## wurtzite GaN [P63mc], S on N's site next to a vacancy of Ga, charge 0, spin 1, about C1 symmetry, nucleus: Ga with 4 N at 1.92 to 1.95 Å, 1.93 Å from the atom with the most spin
DD-PBE0 on HSE06 geometries results
remark: the isotropic part lacks core polarization
isotropic hyperfine parameter a(⁶⁹Ga): -48.9 MHz
axial hyperfine coupling constant b of ⁶⁹Ga (with A∥ = a + 2b): 0.43 MHz

## beta-Ga2O3 [C2/m], In on Ga's site next to Zn on Ga's site, charge 0, spin 1/2, on the Ga site with 4 O at a mean 1.84 Å and the Ga site with 6 O at a mean 2.00 Å, about Cs symmetry, nucleus: Ga with 6 O at 1.92 to 2.08 Å, 2.05 Å from the atom with the most spin, mean of 2 alike
r2SCAN on HSE06 geometries results
remark: the isotropic part lacks core polarization; in a test radical the isotropic part was over 25% off the all-electron value
isotropic hyperfine parameter a(⁶⁹Ga): -50.2 MHz
axial hyperfine coupling constant b of ⁶⁹Ga (with A∥ = a + 2b): -0.91 MHz